cubic Li3KI4 [#221] by PET-OMAD-S (machine-learned potential) → elastic Debye temperature 171.2 K
In2ScN3 [P-3m1] by PBEsol → elastic Debye temperature 561.2 K
tetragonal AlGa2InP4 [#111] by PBEsol → elastic Debye temperature 400.2 K
hexagonal PbTe [#187] by PBEsol → elastic Debye temperature 124.5 K [expt.: PbTe (cubic, Fm-3m): Debye temperature = 125 K (single crystal)]